| Crystal | Symmetry | Case | Method | Remark | Result | experiment |
|---|---|---|---|---|---|---|
| K8Ba8BiNb7S32 | Pm | - | HSEsol | - | atomic volume 28.4 Å³/atom | - |
| LiBaMgAlSiN4 | I-4 | - | DFT-r2SCAN | - | ΔHf -1.11 eV atom⁻¹ | - |
| Co21Si2C6 | Fm-3m | - | DFT-PBEsol | - | ΔHf -0.09 eV atom⁻¹ | - |
| Pb5V3O13 | P-1 | - | r2SCAN+U | - | ΔHf -1.90 eV atom⁻¹ | - |
| TiWFe4Al2 | P4/mmm | (103) surface, no spin | DFT-r2SCAN | - | surface energy per unit area 3.70 J m-2 | - |
| Ni2Ir3Zn3 | P4/mmm | - | DFT-PBEsol | - | crystal density 14.57 g cm⁻³; signed distance to the hull of all other phases (positive above) 14 meV/atom; density of states at the Fermi level 0.43 per eV per atom | - |
| SnSe5 | C2/m | - | r2SCAN+rVV10 | - | ΔHf -0.12 eV atom⁻¹ | - |
| BiSc5Te4 | Immm | hydrogen interstitial | r2SCAN+rVV10 | - | single-atom hydrogen binding energy in the host 0.15 eV; relaxation volume of one H interstitial 5.6 Å3; change in total magnetic moment of the cell on adding one H atom 1.97 Bohr magnetons | - |
| ThTe4 | I422 | - | r2SCAN+rVV10 | - | ΔHf -0.75 eV atom⁻¹ | - |
| TaN | I4_1md | - | DFT-r2SCAN | - | calculated lowest direct bandgap 1.06 eV | - |
| Ag(111) slab | Fm-3m | - | RPA, on RPBE's structures | - | adsorption energy of CO in the random phase approximation 0.05 eV | - |
| CuInTiS4 | Imma | - | DFT-r2SCAN | - | ΔHf -0.98 eV atom⁻¹ | - |
| TlIn2Ga2O6(AsO4) | R-3 | - | DFT-HSE06 | - | calculated electronic band gap 2.52 eV | - |
| Hf18Si19 | Pmma | - | DFT-r2SCAN | - | ΔHf -0.80 eV atom⁻¹ | - |
| InAlN2 | Pna2_1 | - | a fit to the RPA's screening (on r2SCAN's bands) | - | range-separation parameter 1.36 Å⁻¹ | - |
| columbite TiO2 | - | - | DFT-r2SCAN | - | average surface energy of the equilibrium crystal shape 1.09 J m-2; percentage of total facet area from the dominant form in the equilibrium morphology 54 %; flatness of the Wulff construction 1.09; Wulff shape elongation 1.07; degree of sphericity of the equilibrium crystal habit 0.94; E_f of a 5 nm nanoparticle -3.230 eV atom⁻¹ | TiO2 (rutile, P42/mnm): mean surface energy = 2.2 J/m² (surface enthalpy) |
| Li7Be4Mo9Si14N36 | Cm | - | r2SCAN+rVV10 | - | atomic volume 9.5 Å³/atom | - |
| BaCaMgMoO6(01-15) slab | R3 | - | DFT-r2SCAN | may be polar | surface energy per unit area 1.11 J m-2 | - |
| Ba5Ag2(TeO6)(PO4)2 | R-3m | - | DFT-HSE06 | - | calculated electronic band gap 3.47 eV | - |
| BaLaScIrSiO3 | P4/nmm | - | DFT-r2SCAN | - | atomic volume 16.6 Å³/atom | - |
| CdAl3SnAs5 | C222 | - | r2SCAN+rVV10 | - | total magnetic moment per atom 0.00 μB per atom | - |
| Al8C3N4 | R3m | - | mBJ | - | calculated Eg^dir − Eg (mBJ) 0.79 eV | - |
| Zr5C4N(10-110) slab | R-3m | - | DFT-r2SCAN | on (1 0 −1 10), with the saddle 0.08 eV below the gas | Ea(NH3(g) dissociative adsorption, r2SCAN) 0.00 eV | - |
| ZrGe2(130) slab | Cmcm | - | DFT-r2SCAN | - | WF 4.16 eV | - |